Computed values

Within DFT-r2SCAN, the (10-14) surface of C2ScTa in R-3m, No. 166 is found to have a γ_surf of 1.62 J/m2.
Experiment gives CaZn(CO3)2 (minrecordite, R-3) a density of 3.45 g/cm³ (given as specific gravity). CaZn(CO3)2 in P-4n2 was studied in DFT-r2SCAN, where its density equals 3.12 g/cc, its energy relative to competing phases equals 22 meV atom⁻¹ and its E_coh equals 5.56 eV atom⁻¹.
Within r2SCAN+rVV10, BaGaOSb in P6_3mc, No. 186 is found to have an elastic shear modulus of 29 GPa and a Young's modulus of 73 GPa.
CrMoO4 in P2_1/c, No. 14 was studied in r2SCAN+U, where its elastic shear modulus equals 114 GPa and its Young's modulus equals 294 GPa.
Cd2Hg in P-3m1, No. 164 was studied in r2SCAN+rVV10, where its density equals 10.71 g/cc, its E_coh equals 1.13 eV atom⁻¹ and its density of states at the Fermi level equals 0.319 per eV per atom.
The (001) surface of Mg3O9Sc4 in C2/m, No. 12 was studied in DFT-PBEsol, where its γ_surf equals 1.05 J/m2.
Within r2SCAN+rVV10, CeTeCl in Pnma (remark: the magnetic order is undecided) is found to have a maximum local moment m_max of 1.01 μB and a magnetization of 0.00 T.
HfO5Sc2 in Cmc2_1, No. 36 was studied in DFT-HSE06, where its calculated smallest direct gap equals 6.58 eV.
Within DFT-r2SCAN, Zn3N2 in Ia-3 is found to have a mean atomic volume of 11.5 Å3/atom.
Within DFT-r2SCAN, Ca2Mg3NiO24Pb2Sr4W4 in P-1, No. 2 is found to have a mean atomic volume of 12.2 Å3/atom.
Within r2SCAN+rVV10, CaSb2Sn2 in R-3m, No. 166 is found to have an E_f of -0.46 eV atom⁻¹.
Within r2SCAN+U, the (221) surface of O2W in P4_2/mnm, No. 136 is found to have a γ_surf of 1.74 J/m2.
Within DFT-r2SCAN, LiO4Rh2 in Pmn2_1, No. 31 is found to have an E_f of -1.23 eV atom⁻¹.
K28Li3RbSi32 in R-3, No. 148 (spin-unpolarized) was studied in r2SCAN+rVV10, where its calculated electronic band gap equals 1.99 eV.
Co2Pd in I4/mmm, No. 139 was studied in DFT-r2SCAN, where its density equals 10.07 g/cc, its energy relative to competing phases equals 64 meV atom⁻¹, its E_coh equals 4.47 eV atom⁻¹ and its density of states at the Fermi level equals 0.80 per eV per atom.
W2As4Te3Se in R3m was studied in optB86b-vdW, where its mean atomic volume equals 24.6 Å3/atom.